Computed values

Crystal  Symmetry  Method  Theoretical E_gap [eV]
cesium sodium mercury phosphide Cs2Na2HgP2  R-3m  BLYP+D3(BJ)  1.00